First-principles data

Calculations on MgZn3Si4As8 (P1) with r2SCAN+rVV10 yield a ΔEf of -0.29 eV/atom.
Calculations on ScInAl2N4 (#115) (at a pressure of 5 GPa) with PBEsol yield a theoretical band gap Eg of 2.03 eV.